Simulation summary

C5H12S4 (I-4, tetragonal)
functional: HSE
computed smallest direct gap: 5.617 eV

Hf2Pt2S3Se5 (P3m1)
functional: r²SCAN+rVV10
computed smallest direct gap: 1.193 eV

TlLi2BiCl6 (R-3, rhombohedral)
functional: r²SCAN
computed smallest direct gap: 3.740 eV

InAl4As4Sb (R3m), +0.5% biaxial strain in the (0001) plane
functional: HSE
computed smallest direct gap: 1.300 eV
hole mass (harmonic mean over directions): 0.261 m_e
energy relative to the unstrained cell: 0.552 meV/atom
mean in-plane stress, positive in tension: 0.724 GPa

Na4ZnP2 (R-3m), on the lattice of Na4ZnAs2
functional: SOGGA
computed smallest direct gap: 0.828 eV

C6H8B2O4 (P-1, triclinic)
functional: DD-r²SCANH
computed smallest direct gap: 5.843 eV

BaTl2Se2O8 (R-3m), +3.6% shear strain between [0001] and [11-20]
functional: HSE
computed smallest direct gap: 5.608 eV
energy relative to the unstrained cell: 0.621 meV/atom
shear stress: 0.309 GPa

Ca2GaSe4 (P21/c, monoclinic)
functional: GGA-PBEsol
computed smallest direct gap: 1.130 eV